DFT results

Within HSEsol, Rb2NaAs7 in R3 is found to have a theoretical energy gap of 2.19 eV.
Li2O3Th in Cmmm was studied in r²SCAN, where its theoretical energy gap equals 4.04 eV.
Within r²SCAN, Mg2RuPt in Fm-3m is found to have a theoretical energy gap of 0.00 eV.
Within r²SCAN, Ga3Ni2Sb in R-3m is found to have a theoretical energy gap of 0.00 eV.